Ni in place of one Si atom in the top plane of the Si-terminated MnP-type RhSi(011) surface, indices refer to a cell with b < a < c by rev-vdW-DF2 (remark: this method missed its lab check on pure metals) → substitution energy relative to bulk Si and ferromagnetic bulk Ni 2.25 eV, segregation energy relative to the equivalent site 4.2 Å below the surface (negative if this site is favored) -0.42 eV
a-InGaO (In:Ga = 1:1), O atom (neighbours In at 2.14 Å (which has 6 O), In at 2.17 Å (6 O), In at 2.21 Å (5 O), In at 2.22 Å (5 O); 3.46 Å from the defect) at an O vacancy holding one H (charge +1; as H on metal; the missing O was bonded to 4 In; nearest metals In at 2.2 Å, In at 2.3 Å, In at 2.4 Å, In at 2.5 Å and In at 3.7 Å) by LAK ΔSCF on r²SCAN geometries (remark: not checked against measurements; a learned potential made the glass; without the cell's charged background, about 0.2 eV higher per unit of positive charge) → ΔEB(O 1s) with respect to the pristine-film O average 0.16 eV
gaseous YH(vinyl)2, name: hydridodivinylyttrium by B2GP-PLYP-D3(BJ)//ωB97X-D3(BJ) (remark: not checked against measurements) → vertical IP 8.83 eV, adiabatic ionization energy (AIE) including structural rearrangement of the cation 5.50 eV, E(neutral) − E(anion) with both at the neutral equilibrium geometry 0.22 eV, adiabatic electron affinity 0.50 eV, vertical electron detachment energy of the anion 0.69 eV
bare (0001) surface of β-Si3N4, band of the rock of CH3 bonded to C (mixed with the C-C stretch of CH3 bonded to C; the 3rd highest in wavenumber of 4 such; 5 modes per cell) at the reacting site after the step Hf(NEtMe)4 → Hf(NEtMe)3* + NEtMe*, simulation cell of 1.5 nm² by r²SCAN+rVV10 (remark: such values missed their lab check in r2SCAN+rVV10; the product may have lower forms) → intensity-weighted band center in the harmonic approximation 1034 1/cm